Calculated properties

| Crystal | Case | Theory | Remark | Result |
|---|---|---|---|---|
| GaN | Al_{Ga}–Be_{i} pair, charge +2, Cs symmetry, local vibrational mode: the 8th highest of 10 found about its light atoms, in a phonon gap | r2SCAN | further local modes may be missing | share of the mode's kinetic energy (on an N 1.68 Å from the defect's Be) 0.03; share of the mode's kinetic energy (on an N 1.67 Å from the defect's Be) 0.03; angle of the motion from the c axis (for the defect's Al) 28 degrees |
| InP | point defect Be_{In}, charge -1, Td symmetry, local vibrational mode: the highest of 2, 3-fold degenerate | r2SCAN | - | share of the mode's kinetic energy (on the defect's Be) 0.81; share of the mode's kinetic energy (on a P 2.28 Å from the defect's Be, the highest in share of 4 such) 0.04; share of the mode's kinetic energy (on a P 2.28 Å from the defect's Be, the 2nd highest in share of 4 such) 0.04; share of the mode's kinetic energy (on a P 2.28 Å from the defect's Be, the 3rd highest in share of 4 such) 0.04; share of the mode's kinetic energy (on a P 2.28 Å from the defect's Be, the 4th highest in share of 4 such) 0.04 |